First-principles data

When the gas-phase reaction MoOCl4 + SiH(OSiH3)3 → MoO(Si(OSiH3)3)Cl3 + HCl (second reactant: a molecular model of a hydride; surface modeled: silica) is calculated with r2SCAN-D4//ωB97X-D3(BJ) (ωB97X-V for some structures) (remark: not checked against measurements), the activation enthalpy at 298 K relative to the separated reactants on the singlet surface is 95.8 kJ/mol.